Calculated properties

| compound | space group | functional | remark | highest phonon wavenumber at q = 0 (without LO–TO splitting) [cm^-1] |
|---|---|---|---|---|
| HfTi2Au2NiAl3 | #38 | MACE-MPA-0 (machine-learned potential) | without LO-TO splitting | 329 |
| PdNiGe | #129 | r2SCAN | without LO-TO splitting | 290 |